Calculated properties

Compound  Space group  System  Functional  Remark  Result
rhombohedral AgCoS<sub>2</sub>  R-3m  gap: own, wavelength: 2000, thickness: 500  r2SCAN+rVV10  -  calculated optical absorption edge minus bandgap 0.63 eV; calculated Kane energy parameter of the lowest vertical band-to-band transition 0.50 eV; polarization-dependent absorption edge shift 0.01 eV; α(2000 nm) 0.00 per μm; maximum theoretical power conversion efficiency (PCE) of a solar absorber layer 500 nm thick 10.9 %
orthorhombic BaHfSe<sub>3</sub>  Pnma  gap: G0W0, wavelength: 589, thickness: 500  an independent-particle absorption spectrum (r2SCAN+rVV10, shifted to G0W0's gap)  -  calculated optical absorption edge minus bandgap 0.55 eV; optical constant n at 589 nm 2.94; birefringence Δn at 589 nm 0.303
rhombohedral SrPb<sub>2</sub>TeO<sub>6</sub>  R-3  gap: HSE06, wavelength: 589, thickness: 500  an independent-particle absorption spectrum (r2SCAN, shifted to HSE06's gap)  -  calculated optical absorption edge minus bandgap 0.05 eV; polarization-dependent absorption edge shift 0.00 eV; α(589 nm) 0.00 per μm; maximum theoretical power conversion efficiency (PCE) of a solar absorber layer 500 nm thick 0.0 %; optical constant n at 589 nm 2.19; birefringence Δn at 589 nm 0.043
NaTbS2  R-3m  gap: HSE06, wavelength: 589, thickness: 500  an independent-particle absorption spectrum (PBE, shifted to HSE06's gap)  4f levels left out  calculated optical absorption edge minus bandgap 0.87 eV; polarization-dependent absorption edge shift 0.01 eV; α(589 nm) 0.00 per μm; maximum theoretical power conversion efficiency (PCE) of a solar absorber layer 500 nm thick 0.1 %; optical constant n at 589 nm 2.42; birefringence Δn at 589 nm 0.160
tetragonal Ba<sub>3</sub>SiO<sub>3</sub>  I-42m  gap: HSE06, wavelength: 808, thickness: 500  an independent-particle absorption spectrum (r2SCAN, shifted to HSE06's gap)  -  calculated optical absorption edge minus bandgap 0.00 eV; optical constant n at 808 nm 3.24; birefringence Δn at 808 nm 0.559
cubic NaFeO<sub>2</sub>  Fd-3m  gap: own, wavelength: 589, thickness: 500  r2SCAN+U  -  calculated optical absorption edge minus bandgap 0.22 eV; calculated Kane energy parameter of the lowest vertical band-to-band transition 0.00 eV; optical constant n at 589 nm 2.39; birefringence Δn at 589 nm 0.075
monoclinic BiAlO<sub>3</sub>  Cm  gap: HSE06, wavelength: 589, thickness: 500  an independent-particle absorption spectrum (r2SCAN, shifted to HSE06's gap)  -  calculated optical absorption edge minus bandgap 0.51 eV; polarization-dependent absorption edge shift 0.98 eV; α(589 nm) 0.00 per μm; maximum theoretical power conversion efficiency (PCE) of a solar absorber layer 500 nm thick 0.5 %; optical constant n at 589 nm 2.32; birefringence Δn at 589 nm 0.183
tetragonal KCaBi  P4/nmm  gap: HSE06, wavelength: 589, thickness: 500  an independent-particle absorption spectrum (r2SCAN+rVV10, shifted to HSE06's gap)  -  calculated optical absorption edge minus bandgap 0.20 eV; optical constant n at 589 nm 3.39; birefringence Δn at 589 nm 0.271
tetragonal BaLuF<sub>5</sub>  P4/nbm  gap: HSE06, wavelength: 589, thickness: 500  an independent-particle absorption spectrum (r2SCAN, shifted to HSE06's gap)  -  calculated optical absorption edge minus bandgap 0.47 eV; optical constant n at 589 nm 1.60; birefringence Δn at 589 nm 0.018
orthorhombic SnI<sub>2</sub>F<sub>2</sub>  Cmce  gap: HSE06, wavelength: 589, thickness: 500  an independent-particle absorption spectrum (r2SCAN+rVV10, shifted to HSE06's gap)  -  calculated optical absorption edge minus bandgap 0.06 eV; polarization-dependent absorption edge shift 0.51 eV; α(589 nm) 2.58 per μm; maximum theoretical power conversion efficiency (PCE) of a solar absorber layer 500 nm thick 29.2 %; optical constant n at 589 nm 2.16; birefringence Δn at 589 nm 0.950
orthorhombic AuBr  Cmcm  gap: HSE06, wavelength: 589, thickness: 500  an independent-particle absorption spectrum (r2SCAN+D4, shifted to HSE06's gap)  -  calculated optical absorption edge minus bandgap 0.65 eV; polarization-dependent absorption edge shift 0.83 eV; α(589 nm) 0.00 per μm; maximum theoretical power conversion efficiency (PCE) of a solar absorber layer 500 nm thick 1.5 %; optical constant n at 589 nm 2.32; birefringence Δn at 589 nm 0.585
KCuMn2O6  C2/m  gap: HSE06, wavelength: 589, thickness: 500  an independent-particle absorption spectrum (r2SCAN+U, shifted to HSE06's gap)  -  calculated optical absorption edge minus bandgap 0.15 eV; polarization-dependent absorption edge shift 0.07 eV; α(589 nm) 0.00 per μm; maximum theoretical power conversion efficiency (PCE) of a solar absorber layer 500 nm thick 4.0 %; optical constant n at 589 nm 2.38; birefringence Δn at 589 nm 0.520